With r²SCAN, we obtain for Mg6InSn2 in Immm an imaginary part of the interband dielectric function at 0.5 eV of 60, an imaginary part of the interband dielectric function at 0.75 eV of 36, an imaginary part of the interband dielectric function at 1 eV of 26, an imaginary part of the interband dielectric function at 1.25 eV of 30, an imaginary part of the interband dielectric function at 1.5 eV of 24 and an imaginary part of the interband dielectric function at 2 eV of 30.
With r²SCAN, we obtain for tetragonal Ti2CoAg in P4/mmm an imaginary part of the interband dielectric function at 3 eV of 17 and an imaginary part of the interband dielectric function at 5 eV of 8.8.
With r²SCAN, we obtain for orthorhombic TiMoB2 in Amm2 an imaginary part of the interband dielectric function at 0.5 eV of 57, an imaginary part of the interband dielectric function at 0.75 eV of 46, an imaginary part of the interband dielectric function at 1 eV of 46, an imaginary part of the interband dielectric function at 1.25 eV of 42, an imaginary part of the interband dielectric function at 1.5 eV of 34 and an imaginary part of the interband dielectric function at 2 eV of 21.
With r²SCAN, we obtain for L12 La3In in Pm-3m an imaginary part of the interband dielectric function at 3 eV of 8.5 and an imaginary part of the interband dielectric function at 5 eV of 7.1.
With r²SCAN, we obtain for hexagonal LaPd3Ge2 in P63/mmc an imaginary part of the interband dielectric function at 3 eV of 9.9 and an imaginary part of the interband dielectric function at 5 eV of 6.9.
With r²SCAN, we obtain for hexagonal Hf6Sn2Si in P-62m an imaginary part of the interband dielectric function at 0.5 eV of 29, an imaginary part of the interband dielectric function at 0.75 eV of 27, an imaginary part of the interband dielectric function at 1 eV of 32, an imaginary part of the interband dielectric function at 1.25 eV of 30, an imaginary part of the interband dielectric function at 1.5 eV of 28 and an imaginary part of the interband dielectric function at 2 eV of 26.
Calculations on tetragonal YTa4C4 in I4/m with r²SCAN yield an imaginary part of the interband dielectric function at 3 eV of 11 and an imaginary part of the interband dielectric function at 5 eV of 9.4.
Calculations on tetragonal MgInAl2 in P4mm with r²SCAN yield an imaginary part of the interband dielectric function at 0.5 eV of 89, an imaginary part of the interband dielectric function at 0.75 eV of 46, an imaginary part of the interband dielectric function at 1 eV of 44, an imaginary part of the interband dielectric function at 1.25 eV of 56, an imaginary part of the interband dielectric function at 1.5 eV of 51 and an imaginary part of the interband dielectric function at 2 eV of 20.
With r²SCAN, we obtain for YFe3Si2 in P63/mmc an imaginary part of the interband dielectric function at 3 eV of 12 and an imaginary part of the interband dielectric function at 5 eV of 6.9.
With r²SCAN, we obtain for tetragonal La4ScAg in P4/mmm an imaginary part of the interband dielectric function at 3 eV of 8.7 and an imaginary part of the interband dielectric function at 5 eV of 4.1.
With r²SCAN, we obtain for ScNi2B in P6222 an imaginary part of the interband dielectric function at 3 eV of 16 and an imaginary part of the interband dielectric function at 5 eV of 10.
Calculations on cubic Y3ScO in Pm-3m with r²SCAN yield an imaginary part of the interband dielectric function at 3 eV of 8.1 and an imaginary part of the interband dielectric function at 5 eV of 3.6.
Calculations on cubic ZrRu3B in Pm-3m with r²SCAN yield an imaginary part of the interband dielectric function at 0.5 eV of 37, an imaginary part of the interband dielectric function at 0.75 eV of 27, an imaginary part of the interband dielectric function at 1 eV of 16, an imaginary part of the interband dielectric function at 1.25 eV of 12, an imaginary part of the interband dielectric function at 1.5 eV of 9.0 and an imaginary part of the interband dielectric function at 2 eV of 13.
With r²SCAN, we obtain for rhombohedral Zr2Zn16Ga in R3m an imaginary part of the interband dielectric function at 0.5 eV of 49, an imaginary part of the interband dielectric function at 0.75 eV of 47, an imaginary part of the interband dielectric function at 1 eV of 36, an imaginary part of the interband dielectric function at 1.25 eV of 32, an imaginary part of the interband dielectric function at 1.5 eV of 29 and an imaginary part of the interband dielectric function at 2 eV of 28.
With r²SCAN, we obtain for tetragonal Ni5Cu2Al in I4/mmm an imaginary part of the interband dielectric function at 3 eV of 9.4 and an imaginary part of the interband dielectric function at 5 eV of 6.8.
Calculations on tetragonal Pd4AgZn15 in P4/mmm with r²SCAN yield an imaginary part of the interband dielectric function at 0.5 eV of 62, an imaginary part of the interband dielectric function at 0.75 eV of 26, an imaginary part of the interband dielectric function at 1 eV of 9.3, an imaginary part of the interband dielectric function at 1.25 eV of 4.3, an imaginary part of the interband dielectric function at 1.5 eV of 4.6 and an imaginary part of the interband dielectric function at 2 eV of 12.
With r²SCAN, we obtain for orthorhombic Mg8Pd2Sn in Imm2 an imaginary part of the interband dielectric function at 0.5 eV of 80, an imaginary part of the interband dielectric function at 0.75 eV of 59, an imaginary part of the interband dielectric function at 1 eV of 42, an imaginary part of the interband dielectric function at 1.25 eV of 33, an imaginary part of the interband dielectric function at 1.5 eV of 32 and an imaginary part of the interband dielectric function at 2 eV of 24.
With r²SCAN, we obtain for monoclinic Ca8Pt2Sn in C2/m an imaginary part of the interband dielectric function at 3 eV of 5.9 and an imaginary part of the interband dielectric function at 5 eV of 4.7.
With r²SCAN, we obtain for monoclinic La2PtZnIn in P21/m an imaginary part of the interband dielectric function at 0.5 eV of 62, an imaginary part of the interband dielectric function at 0.75 eV of 49, an imaginary part of the interband dielectric function at 1 eV of 34, an imaginary part of the interband dielectric function at 1.25 eV of 32, an imaginary part of the interband dielectric function at 1.5 eV of 25 and an imaginary part of the interband dielectric function at 2 eV of 18.
With r²SCAN, we obtain for tetragonal GdCoSi3 in I4mm an imaginary part of the interband dielectric function at 3 eV of 16 and an imaginary part of the interband dielectric function at 5 eV of 12.
With r2SCAN+rVV10, we obtain for tetragonal LaSnSe in P4/nmm an imaginary part of the interband dielectric function at 3 eV of 8.0 and an imaginary part of the interband dielectric function at 5 eV of 6.8.
With r²SCAN, we obtain for hexagonal LaCo3Sn2 in P63/mmc an imaginary part of the interband dielectric function at 3 eV of 11 and an imaginary part of the interband dielectric function at 5 eV of 7.4.
With r²SCAN, we obtain for hexagonal Zr6CuSe2 in P-62m an imaginary part of the interband dielectric function at 3 eV of 15 and an imaginary part of the interband dielectric function at 5 eV of 8.7.
With r²SCAN, we obtain for tetragonal ThRh4B4 in P42/nmc an imaginary part of the interband dielectric function at 3 eV of 13 and an imaginary part of the interband dielectric function at 5 eV of 11.
With r²SCAN, we obtain for tetragonal Sr2Pd3AuGe4 in P-4m2 an imaginary part of the interband dielectric function at 3 eV of 5.3 and an imaginary part of the interband dielectric function at 5 eV of 6.9.
Calculations on tetragonal MgCuAg2 in I-4m2 with r²SCAN yield an imaginary part of the interband dielectric function at 0.5 eV of 34, an imaginary part of the interband dielectric function at 0.75 eV of 23, an imaginary part of the interband dielectric function at 1 eV of 7.8, an imaginary part of the interband dielectric function at 1.25 eV of 4.0, an imaginary part of the interband dielectric function at 1.5 eV of 2.5 and an imaginary part of the interband dielectric function at 2 eV of 1.2.
Calculations on Sc2ZnN in Cmcm with r²SCAN yield an imaginary part of the interband dielectric function at 0.5 eV of 33, an imaginary part of the interband dielectric function at 0.75 eV of 33, an imaginary part of the interband dielectric function at 1 eV of 22, an imaginary part of the interband dielectric function at 1.25 eV of 21, an imaginary part of the interband dielectric function at 1.5 eV of 16 and an imaginary part of the interband dielectric function at 2 eV of 11.
With r²SCAN, we obtain for orthorhombic SrIrIn2Ga2 in Pmma an imaginary part of the interband dielectric function at 3 eV of 14 and an imaginary part of the interband dielectric function at 5 eV of 7.6.
With r²SCAN, we obtain for tetragonal Sr2Ir3ZnGa4 in P-4m2 an imaginary part of the interband dielectric function at 3 eV of 10 and an imaginary part of the interband dielectric function at 5 eV of 5.0.
With r²SCAN, we obtain for cubic Sc2CoGa in Fm-3m an imaginary part of the interband dielectric function at 0.5 eV of 50, an imaginary part of the interband dielectric function at 0.75 eV of 29, an imaginary part of the interband dielectric function at 1 eV of 34, an imaginary part of the interband dielectric function at 1.25 eV of 20, an imaginary part of the interband dielectric function at 1.5 eV of 15 and an imaginary part of the interband dielectric function at 2 eV of 21.
With r²SCAN, we obtain for tetragonal Ba2PtAu3Ge4 in P-4m2 an imaginary part of the interband dielectric function at 3 eV of 8.9 and an imaginary part of the interband dielectric function at 5 eV of 7.2.
With r²SCAN, we obtain for hexagonal LaMgZn2 in P63/mmc an imaginary part of the interband dielectric function at 0.5 eV of 28, an imaginary part of the interband dielectric function at 0.75 eV of 22, an imaginary part of the interband dielectric function at 1 eV of 38, an imaginary part of the interband dielectric function at 1.25 eV of 36, an imaginary part of the interband dielectric function at 1.5 eV of 36 and an imaginary part of the interband dielectric function at 2 eV of 27.